Calculated properties

RPBE-D3//r²SCAN+rVV10 run on EtSH adsorbed on bare tetragonal SrTiO3(001), SrO-ended, coverage 0.83 per nm², reacted: split into C2H5S (on Sr) and H (on O), 1 S-H bond opened (remark: not checked against measurements; the real surface's reconstruction is left out; other products may be lower) finished: reactive adsorption energy from the gas (negative if exothermic) = -1.88 eV
r²SCAN+rVV10 run on adsorbed CF2 on fluorinated bixbyite-phase Y2O3(111) with an F density of 9.3 nm⁻², coverage 0.52 per nm², reacted: split into CF (on O and Y) and F (on Y), 1 C-F bond opened (remark: not checked against measurements; one of several forms of this termination; other products may be lower) finished: reactive adsorption energy from the gas (negative if exothermic) = -2.39 eV
r²SCAN+rVV10 run on enol form of acetylacetone adsorbed on the clean IrO2(110) surface, coverage 0.83 per nm², reacted: split into C5H7O2 (on Ir) and H (on O), 1 C-H bond opened (remark: this method missed its lab check; the thin slab distorts; other products may be lower) finished: reactive adsorption energy from the gas (negative if exothermic) = -4.42 eV
RPBE-D3//r²SCAN+rVV10 run on trimethylgallium adsorbed on clean GaP(110), coverage 0.80 per nm², reacted: split into GaC2H6 (on P) and CH3 (on Ga), 1 Ga-C bond opened (remark: the same calculation in r2SCAN+rVV10 missed its lab check; other products may be lower) finished: reactive adsorption energy from the gas (negative if exothermic) = -1.32 eV
r²SCAN+rVV10 run on GaEt3 adsorbed on Ge(100)-(2×1), with one Cl on each dimer atom, coverage 0.78 per nm², reacted: split into GaC4H10Cl (with Cl from the surface, on Cl) and C2H5 (on Ge), 1 Ga-C bond opened (remark: not checked against measurements; other products may be lower) finished: reactive adsorption energy from the gas (negative if exothermic) = -1.72 eV
rev-vdW-DF2//r²SCAN+rVV10 run on ZrCp(NMe2)3 adsorbed on hydroxylated monoclinic HfO2(001), with 7.6 bridging OH per nm², coverage 0.95 per nm², reacted: ZrC11H24N3 (with H from the surface, on Hf and O), 3 Zr-C bonds opened (remark: not checked against measurements; other products may be lower) finished: reactive adsorption energy from the gas (negative if exothermic) = -1.55 eV
RPBE-D3//r²SCAN+rVV10 run on SiMe3Cl adsorbed on bare α-Al2O3(1-102), coverage 0.82 per nm², reacted: split into SiC3H9 (on O) and Cl (on Al), 1 Si-Cl bond opened (remark: not checked against measurements; other products may be lower) finished: reactive adsorption energy from the gas (negative if exothermic) = -1.39 eV
HSE06-D3//r²SCAN+rVV10 run on atomic N adsorbed on GaN(10-10), with one F on each top Ga and one H on each top N, coverage 1.01 per nm², reacted: NH (with H from the surface, on Ga and N) (remark: not checked against measurements; other products may be lower) finished: reactive adsorption energy from the gas (negative if exothermic) = -1.94 eV
HSE06-D3//r²SCAN+rVV10 run on NO adsorbed on α-cristobalite SiO2(101) with 4.9 Si-CH3 per nm², coverage 0.61 per nm², reacted: CH3NO (with CH3 from the surface, on Si) (remark: not checked against measurements; other products may be lower) finished: reactive adsorption energy from the gas (negative if exothermic) = -0.76 eV
r²SCAN+rVV10 run on WF6 on an AlN(10-10) slab terminated by one NH2 per top Al atom and one H per top N atom, coverage 1.08 per nm², reacted: split into WNH2F5 (with NH2 from the surface, on N) and F (on Al), 1 W-F bond opened (remark: not checked against measurements; other products may be lower) finished: reactive adsorption energy from the gas (negative if exothermic) = -1.95 eV
RPBE-D3//r²SCAN+rVV10 run on ClF3 adsorbate on a clean InP(110) substrate, coverage 0.68 per nm², reacted: split into Cl (on In and P), 2 × F (on In) and F (on P), 3 Cl-F bonds opened (remark: the same calculation in r2SCAN+rVV10 missed its lab check; other products may be lower) finished: reactive adsorption energy from the gas (negative if exothermic) = -7.83 eV
vdW-DF2 run on Cl2 adsorbed on the clean Ni(111) surface, coverage 1.20 per nm², reacted: split into 2 × Cl (on Ni), 1 Cl-Cl bond opened (remark: the same calculation in r2SCAN+rVV10 missed its lab check) finished: reactive adsorption energy from the gas (negative if exothermic) = -3.83 eV
rev-vdW-DF2//r²SCAN+rVV10 run on HfCp(NMe2)3 adsorbed on hydroxylated β-Ga2O3(010), with 5.8 terminal OH and 5.8 bridging OH per nm², coverage 0.73 per nm², reacted: HfC11H25N3 (with H2 from the surface, on O) (remark: not checked against measurements; other products may be lower) finished: reactive adsorption energy from the gas (negative if exothermic) = -2.21 eV
RPBE-D3//r²SCAN+rVV10 run on MoF6/bixbyite-In2O3(111) (clean surface), coverage 0.56 per nm², reacted: split into MoOF5 (with O from the surface, on In) and F (on In), 1 Mo-F bond opened (remark: not checked against measurements; other products may be lower) finished: reactive adsorption energy from the gas (negative if exothermic) = -3.09 eV
ωB97M-V//r²SCAN+rVV10 run on SiMe3Cl adsorbed on bare β-Si3N4(10-10), coverage 0.76 per nm², reacted: split into SiC3H9 (on N) and Cl (on Si), 1 Si-Cl bond opened (remark: not checked against measurements; other products may be lower) finished: reactive adsorption energy from the gas (negative if exothermic) = -4.12 eV
RPBE-D3//r²SCAN+rVV10 run on Ta(NtBu)(NEt2)3 adsorbed on bare rutile TiO2(110), coverage 0.65 per nm², reacted: split into TaC12H29N3 (on O) and C4H10N (on Ti), 1 Ta-N bond opened (remark: not checked against measurements; depends on the slab's thickness; other products may be lower) finished: reactive adsorption energy from the gas (negative if exothermic) = -2.75 eV
rev-vdW-DF2 run on O3 adsorbed on the clean Re(0001) surface, coverage 0.95 per nm², reacted: split into 3 × O (on Re), 2 O-O bonds opened (remark: the same calculation in r2SCAN+rVV10 missed its lab check; other products may be lower) finished: reactive adsorption energy from the gas (negative if exothermic) = -12.15 eV
HSE06-D3//r²SCAN+rVV10 run on BCl3 on an unpassivated rutile GeO2(110) surface, coverage 0.93 per nm², reacted: split into BCl2 (on O) and Cl (on Ge), 1 B-Cl bond opened (remark: not checked against measurements; depends on the slab's thickness; other products may be lower) finished: reactive adsorption energy from the gas (negative if exothermic) = -2.09 eV
rev-vdW-DF2 run on HCOOH adsorbed on the clean Ti(0001) surface, coverage 0.84 per nm², reacted: split into CHO2 (on Ti) and H (on Ti), 1 O-H bond opened (remark: the same calculation in r2SCAN+rVV10 missed its lab check; the program warned about an electronic state; other products may be lower) finished: reactive adsorption energy from the gas (negative if exothermic) = -5.49 eV
rev-vdW-DF2 run on enol-form Hacac on the clean Nb(110) surface, coverage 0.81 per nm², reacted: split into C5H7O2 (on Nb) and H (on Nb), 1 O-H bond opened (remark: the same calculation in r2SCAN+rVV10 missed its lab check; other products may be lower) finished: reactive adsorption energy from the gas (negative if exothermic) = -4.79 eV